First-principles data

(101)-oriented alpha-cristobalite SiO2 with 4.9 Q3 Si-OH surface sites per nm², band of the antisymmetric N-C stretch of CH3 bonded to N (mixed with the rock of CH3 bonded to N; one mode per cell) at the reacting site before the step O-Hf(C5H5)(NMe2)(OH)* + H2O → O-Hf(C5H5)(OH)2* + HNMe2 (earlier: HfCp(NMe2)3 binds at O-H and loses NMe2 as HNMe2, then H2O replaces the grafted group's NMe2 with OH, releasing HNMe2), in-plane cell area of 1.6 nm² by r²SCAN+rVV10 (remark: such values missed their lab check in r2SCAN+rVV10) -> harmonic wavenumber 1149 cm-1